Calculated properties

ordered W0.75Mo0.25 (Pm-3n) / HSE06 hybrid DFT (remark: doubtful) / density of states within about 0.2 eV of the Fermi energy: 0.232 states/eV per atom